Computed values

Q: What does r2SCAN meta-GGA give for substitutional N on an O site near the amorphous HfO2/amorphous InGaZn4O7 interface (0.7 Å into the amorphous HfO2 from interface 2, at a site bonded to 3 Hf, Fermi level at the VBM of amorphous InGaZn4O7, against N2 molecules and O2 molecules) (remark: one site in one model; not converged with the cell's size; not checked against measurements)?
A: The formation energy (q = +1) is 3.79 eV.

Task: estimate the rev-vdW-DF2 result for Al(CH3CH(CH2)CH3)Cp adsorbed on Al-terminated D023-ZrAl3(110) (remark: some starts fell apart, so it may be short-lived).
Answer: total net Bader charge summed over the adsorbate atoms -0.48 e, work function change upon adsorption at one adsorbate per 2.45 nm² -0.22 eV and wavenumber of the stiffest harmonic adsorbate mode 3138 cm-1

Task: estimate the r²SCAN + T-matrix and Boltzmann transport result for Sb-site H in B3 AlSb (neutral, H relaxed off the site, like an interstitial beside a vacancy) (remark: this method missed its lab check; rough, as an atom is too loosely held to be harmonic).
Answer: lattice thermal conductivity κL (300 K, 1e17 defects/cm³) 62.1 W m⁻¹ K⁻¹, κph (T = 300 K, n_def = 1 × 10¹⁸ cm⁻³) 56.6 W m⁻¹ K⁻¹, κph (T = 300 K, n_def = 1 × 10¹⁹ cm⁻³) 34.2 W m⁻¹ K⁻¹ and lattice contribution to the thermal conductivity at 300 K with 1 × 10²⁰ defects per cm³ 11.3 W m⁻¹ K⁻¹

Task: estimate the r²SCAN+rVV10 result for an adsorbed Au monomer on W(110) stretched biaxially by 3% (remark: this method missed its lab check on metal adatoms).
Answer: energy change on adsorbing an isolated atom on the surface (negative if bound) -4.307 eV

Q: What does HSE06 hybrid DFT give for Si-site Re in beta-Si3N4 (charge +2, spin 1/2, about Cs symmetry, nucleus: Si with 4 N at 1.71 to 1.79 Å, 3.17 Å from the atom with the most spin) (remark: the isotropic part lacks core polarization)?
A: The Fermi-contact hyperfine coupling a for silicon-29 is -14.5 MHz and the anisotropic ²⁹Si hyperfine constant b (A∥ = a + 2b) is -1.99 MHz.

Task: estimate the HSE06 on r²SCAN geometries result for an H atom (neighbours Ga at 1.58 Å (which has 3 O), Zn at 1.89 Å (3 O); nearest O at 2.60 and 2.63 Å) at an O vacancy holding one H (charge -1; as H on metal; the missing O was bonded to 2 Ga and 1 Zn; nearest metals Zn at 1.8 Å, Ga at 1.9 Å, Ga at 2.1 Å, Zn at 2.7 Å and Ga at 3.4 Å) in Ga-Zn-O in the amorphous phase (Ga:Zn at. ratio 1:2) (remark: such values missed their lab check, which had only other elements; a learned potential made the glass; metals trap two of the electrons, and in HSE06 such forms are almost never as stable as charge +1).
Answer: ²H quadrupole coupling C_Q (eQV_zz/h) 0.077 MHz and asymmetry parameter η of the electric field gradient tensor 0.20

Q: What does CCSD(T)//ωB97X-D3(BJ) give for the homogeneous gas-phase protolytic reaction between Sn(CH3O)2Cl2 and CH3OH producing Sn(CH3O)3Cl and HCl (remark: the same calculation in ωB97M-V missed its lab check on activation energies; the saddle lies below the separated products; its basis overbinds saddles with such heavy atoms, so the barrier is probably too low)?
A: The ΔH‡(298 K) relative to separated reactants on the singlet surface is 37.0 kJ mol⁻¹.

Task: estimate the optB88-vdW on rev-vdW-DF2 geometries result for an ordered monolayer of the carboxylic acid C19H38O2 (R-COOH → RCOO* + H*, R = octadecyl, H* on a surface anion) on bare wurtzite ZnO(10-10) (4.47 molecules per nm², 3 per cell) (remark: not checked against measurements).
Answer: grafting energy per molecule from the vapour onto the ungrafted surface (favourable when negative) -4.15 eV

Task: estimate the r²SCAN with semicore states result for an O atom (bonded to 3 In at 2.04 to 2.12 Å) in amorphous In-Zn oxide (In:Zn = 5:1) (defect-free, quenched sample 5) (remark: such values missed their lab check; a learned potential made the glass; the sign means little, as η is near 1).
Answer: ¹⁷O quadrupole coupling constant (C_Q) -4.66 MHz

Q: What does PBEsol ΔSCF on r²SCAN geometries give for a complex of Ga-site Cd and Li in an interstitial position in wurtzite GaN (P63mc, no. 186) (charge 0, atom: Li with 3 N at 1.95 to 1.97 Å, 5 Ga at 2.35 to 2.39 Å and 1 Cd at 2.40 Å, part of the defect) (remark: such values missed their lab check, which had only other elements)?
A: The Li 1s core-level shift with respect to Li_Ga in the -2 charge state is 3.20 eV.

Task: estimate the r2SCAN meta-GGA result for a complex of C-site S and H in an interstitial position in 4H-SiC (P63mc, no. 186) (4H polytype, charge +1, on the C site with 4 Si at 1.89 Å).
Answer: net Bader charge of one silicon atom located 0.4 Å from the centre of the defect 2.73 e, avg. Bader charge (3 C sites, 1.9 Å from defect center) -2.71 e, avg. Bader charge (2 Si sites, 3.0 Å from defect center) 2.74 e, net Bader charge of one silicon atom located 3.1 Å from the centre of the defect 2.73 e, avg. Bader charge (3 Si sites, 3.4 Å from defect center) 2.72 e and avg. Bader charge (3 C sites, 3.6 Å from defect center) -2.70 e

Task: estimate the r2SCAN meta-GGA result for Cl trapped at a vacancy of Si in Ni3Si (Pm-3m, no. 221) (Cl next to 12 Ni).
Answer: lowest of the three local vibrational mode energies of Cl (host atoms fixed) 16 meV, energy quantum of the second-highest of the three localised chlorine vibrations with the host held fixed 16 meV and ħω_max of the three Cl modes (fixed host) 16 meV

Task: estimate the LAK on r²SCAN geometries result for Sn-substituted α-Ga2O3 (R-3c) ([Sn] = 2.6×10²¹ cm⁻³, 6.25% of Ga sites) (periodic array of neutral dopants, at the undoped r2SCAN lattice, no spin-orbit coupling) (remark: not checked against measurements).
Answer: EF − E_CBM 1.695 eV

Task: estimate the result of a mean-field microkinetic model on r²SCAN+rVV10//rev-vdW-DF2 (worse than guessing on published processes) for a thermal ALD process for MoSi2 with a MoCl4 dose, then a SiH4 dose, on Mo/Si-terminated tetragonal MoSi2(110) (doses: 10 Pa for 2 s then 100 Pa for 10 s, with 5 s purges) (remark: this model missed its lab check; self-limited growth).
Answer: net Mo atom uptake per ALD cycle at 300 °C 1.1 atoms/nm² and net Si atom uptake per ALD cycle at 300 °C 2.2 atoms/nm²

Task: estimate the r²SCAN+rVV10 result for monoclinic (P21/c) Hf0.5Zr0.5O2 with Ge on 3.12% of the cation sites and Ce on 3.12% of the cation sites (stress-free, one quasi-random Hf15Zr15GeCeO64 cell).
Answer: mean Bader charge on Ge atoms 2.51 e, mean Bader charge on Hf atoms 2.72 e, mean Bader charge on Zr atoms 2.68 e, mean Bader charge on Ce atoms 2.41 e and mean Bader charge on O atoms -1.34 e

Task: estimate the HSE06 hybrid DFT result for F_ad on the Se-terminated surface of free-standing monolayer WSSe (Janus 2H) (remark: such sites, shapes and spins missed their lab check).
Answer: N_↑ − N_↓ (q = +1) 0.0 μ_B, minimum F–Se distance for defect charge +1 1.74 Å, vertical height of F above the outermost atomic layer of the monolayer, charge state +1 1.48 Å, QB(F) at q = +1 -0.60 e, N_↑ − N_↓ (q = 0) 1 μ_B and minimum F–Se distance for defect charge 0 2.00 Å